{"formula": "FeW3", "sg": "Fm-3m", "case": "(110) surface, 6.5 Å film", "xc": "DFT-PBEsol", "surface energy [J/m²]": 3.24}
{"formula": "SrLa2SnO6", "sg": "P21/c", "case": "(001) surface, 6.0 Å film", "xc": "N12", "remark": "doubtful: it includes the strain energy of another functional's geometry", "surface energy [J/m²]": 0.73}
{"formula": "cubic MoO2(110)", "sg": "Fm-3m", "case": "slab thickness = 8.7 Å", "xc": "HISS", "remark": "doubtful: it includes the strain energy of another functional's geometry", "surface energy [J/m²]": 1.93}
{"formula": "hexagonal GaAl2C(10-10)", "sg": "P63/mmc", "case": "slab thickness = 7.9 Å", "xc": "MACE-MPA-0 (machine-learned potential)", "surface energy [J/m²]": 1.14}
{"formula": "monoclinic Ba3NF3(010)", "sg": "P21/m", "case": "slab thickness = 6.0 Å", "xc": "PET-MAD-S 1.6 (machine-learned potential)", "surface energy [J/m²]": 0.57}
{"formula": "Ti3MoRh2", "sg": "P4/mmm", "case": "(110) surface, 6.6 Å film", "xc": "DFT-PBEsol", "surface energy [J/m²]": 2.38}
{"formula": "hexagonal SnBr2(10-11)", "sg": "P63/m", "case": "slab thickness = 8.1 Å", "xc": "r²SCAN+SOC", "remark": "doubtful: it includes the strain energy of another functional's geometry", "surface energy [J/m²]": 0.09}
{"formula": "VNi3", "sg": "Pmmn", "case": "(100) surface, 6.1 Å film", "xc": "MEAM (force field)", "surface energy [J/m²]": 1.99}
{"formula": "tetragonal Sc5Au4In(110)", "sg": "P4/mmm", "case": "slab thickness = 9.5 Å", "xc": "DFT-HSE06", "remark": "doubtful: it includes the strain energy of another functional's geometry", "surface energy [J/m²]": 1.19}
{"formula": "tetragonal Y4NbN5(110)", "sg": "I4", "case": "slab thickness = 15.8 Å", "xc": "MS-PBEl", "remark": "doubtful: it includes the strain energy of another functional's geometry", "surface energy [J/m²]": 1.63}
{"formula": "Mn2Ta2O7", "sg": "C2/m", "case": "(110) surface, 10.5 Å film", "xc": "DFT-r2SCAN", "remark": "not the ground state", "surface energy [J/m²]": 0.71}
{"formula": "cubic BaMg3(110)", "sg": "Fm-3m", "case": "slab thickness = 5.5 Å", "xc": "vdW-DF-cx", "remark": "doubtful: it includes the strain energy of another functional's geometry", "surface energy [J/m²]": 0.74}
{"formula": "rhombohedral In5Te2SeS2(11-20)", "sg": "R-3m", "case": "slab thickness = 4.1 Å", "xc": "PET-OMAD-S (machine-learned potential)", "surface energy [J/m²]": 0.23}
{"formula": "RhPdAs", "sg": "P-62m", "case": "(10-10) surface, 11.1 Å film", "xc": "DFT-r2SCAN", "surface energy [J/m²]": 1.46}
{"formula": "orthorhombic Ra2AuO3(001)", "sg": "Immm", "case": "slab thickness = 6.7 Å", "xc": "r²SCAN+SOC", "surface energy [J/m²]": 0.51}
{"formula": "Lu2Ge2O7", "sg": "C2/m", "case": "(110) surface, 16.1 Å film", "xc": "vdW-DF2", "remark": "doubtful: it includes the strain energy of another functional's geometry", "surface energy [J/m²]": 0.93}
{"formula": "tetragonal Mg2Zn3S5(100)", "sg": "I-4m2", "case": "slab thickness = 3.9 Å", "xc": "DFT (LDA)", "remark": "doubtful: it includes the strain energy of another functional's geometry", "surface energy [J/m²]": 0.65}
{"formula": "monoclinic Zn2SiF8(010)", "sg": "C2/m", "case": "slab thickness = 9.7 Å", "xc": "r²SCAN+D3(BJ)", "surface energy [J/m²]": 0.69}
{"formula": "tetragonal Ti2Mo2Rh(110)", "sg": "I4/mmm", "case": "slab thickness = 6.6 Å", "xc": "DFT-r2SCAN", "surface energy [J/m²]": 2.63}
{"formula": "monoclinic Sc2Mn2Ga2C(010)", "sg": "C2/m", "case": "slab thickness = 4.9 Å", "xc": "MACE-MPA-0 (machine-learned potential)", "surface energy [J/m²]": 1.65}
{"formula": "rhombohedral Ta2RuCoSi2(11-20)", "sg": "R-3m", "case": "slab thickness = 7.8 Å", "xc": "DFT-HSE06", "remark": "doubtful: it includes the strain energy of another functional's geometry", "surface energy [J/m²]": 2.11}
{"formula": "orthorhombic LiEuO2(100)", "sg": "Pnma", "case": "slab thickness = 16.9 Å", "xc": "CHGNet 0.3.0 (machine-learned potential)", "surface energy [J/m²]": 0.89}
{"formula": "trigonal In2Al2AsSb3(11-20)", "sg": "P3m1", "case": "slab thickness = 11.0 Å", "xc": "DFT-HSE06", "remark": "doubtful: it includes the strain energy of another functional's geometry", "surface energy [J/m²]": 0.45}
{"formula": "Zr4AuGe", "sg": "P4/mcc", "case": "(101) surface, 4.2 Å film", "xc": "DFT-HSE06", "remark": "doubtful: it includes the strain energy of another functional's geometry", "surface energy [J/m²]": 1.69}
{"formula": "SrMg2Ag", "sg": "Cmcm", "case": "(001) surface, 16.9 Å film", "xc": "DFT-HSE06", "remark": "doubtful: it includes the strain energy of another functional's geometry", "surface energy [J/m²]": 0.74}
{"formula": "tetragonal Ni5Cu(110)", "sg": "P4/mmm", "case": "slab thickness = 6.9 Å", "xc": "MEAM (force field)", "surface energy [J/m²]": 1.81}
{"formula": "orthorhombic SrY3In2(110)", "sg": "Pmc21", "case": "slab thickness = 9.3 Å", "xc": "DFT-HSE06", "remark": "doubtful: it includes the strain energy of another functional's geometry", "surface energy [J/m²]": 1.03}
{"formula": "tetragonal YHfIr2(110)", "sg": "P4/mmm", "case": "slab thickness = 9.1 Å", "xc": "DFT-r2SCAN", "surface energy [J/m²]": 1.65}
{"formula": "tetragonal HfCoSi(100)", "sg": "I4/mmm", "case": "slab thickness = 3.7 Å", "xc": "DFT-HSE06", "remark": "doubtful: it includes the strain energy of another functional's geometry", "surface energy [J/m²]": 2.62}
{"formula": "tetragonal MgTiZn(100)", "sg": "P4/nmm", "case": "slab thickness = 7.9 Å", "xc": "DFT (LDA)", "remark": "doubtful: it includes the strain energy of another functional's geometry", "surface energy [J/m²]": 1.51}
{"formula": "HgZnSeTe", "sg": "Pmn21", "case": "(010) surface, 8.7 Å film", "xc": "MACE-MPA-0 (machine-learned potential)", "surface energy [J/m²]": 0.07}
{"formula": "rhombohedral Ca2Mg2Cu(11-20)", "sg": "R-3m", "case": "slab thickness = 7.8 Å", "xc": "DFT-PBEsol", "surface energy [J/m²]": 0.71}